A Ge_Si center in beta-Si₃N₄ (N↑ − N↓ equivalent to 1 μB at q = -1 and 0 μB at q = -2) was studied in HSE06 (remark: one charge is never the lowest (negative U); it has rearranged away from the named sites; such energies were too low in their lab check), where its vertical photoionization energy (electron release from charge -2) equals 3.73 eV and its vertical emission energy if radiative (hole capture at charge -2) equals 2.03 eV.
Within HSE06, a Hᵢ center in A-type La₂O₃ (N↑ − N↓ equivalent to 0 μB at q = +1 and 1 μB at q = 0) (remark: one charge is never the lowest (negative U); such energies were too low in their lab check) is found to have a vertical photoionization energy (electron release from charge 0) of 1.47 eV.
Within DD-r2SCAN, a Vac_O center in ZnGaInO₄ (#10) (cation-ordered structure, O site coordinated by 1 Ga + 3 In, average distance 2.15 Å, total magnetic moment 0 μB for q = +2 and 1 μB for q = +1, metastable configuration for q = +1) (remark: one charge is never the lowest (negative U); such values missed their lab check) is found to have a vertical photoionization energy (electron release from charge +1) of 1.72 eV and a vertical emission energy if radiative (hole capture at charge +1) of 2.36 eV.
A Co_Hf center in monoclinic HfO₂ (total spin moment of 3 μB in the +2 charge state and 2 μB in the +1 charge state, with a metastable structure in the +2 charge state) was studied in DD-r2SCAN (remark: the same atoms are lower as another defect; the spin is unsure; the host also self-traps holes; such values missed their lab check), where its vertical photoionization energy (hole release from charge +2) equals 1.98 eV.
A P_Si center in alpha-quartz SiO₂ (total spin moment of 1 μB in the 0 charge state and 0 μB in the -1 charge state, with a metastable structure in the -1 charge state) was studied in r2SCAN (remark: one charge is never the lowest (negative U); such energies were too low in their lab check), where its vertical photoionization energy (electron release from charge -1) equals 3.72 eV and its vertical emission energy if radiative (hole capture at charge -1) equals 2.88 eV.
Within HSE06, Hᵢ-Vac_N in wurtzite GaN (#186) (N↑ − N↓ equivalent to 0 μB at q = +2 and 1 μB at q = +1) (remark: one charge is never the lowest (negative U); such energies were too low in their lab check) is found to have a vertical photoionization energy (electron release from charge +1) of 1.95 eV and a vertical emission energy if radiative (hole capture at charge +1) of 1.26 eV.
Within HISS, interstitial vanadium (V, which isn't a vacancy) in zinc-blende SiGe (F-43m) (an ordered alloy, net spin 2 μB at charge +1 and 1 μB at charge 0, in a metastable form at charge +1) (remark: a lower electronic state was found; the spin is unsure; such values missed their lab check) is found to have a vertical photoionization energy (electron release from charge 0) of 0.21 eV and a vertical emission energy if radiative (hole capture at charge 0) of 1.14 eV.
A W_Hf center in ordered Hf₀.₅Zr₀.₅O₂ (#7) (N↑ − N↓ equivalent to 2 μB at q = 0 and 3 μB at q = -1) was studied in r2SCAN (remark: such energies were too low in their lab check), where its vertical photoionization energy (electron release from charge -1) equals 1.77 eV.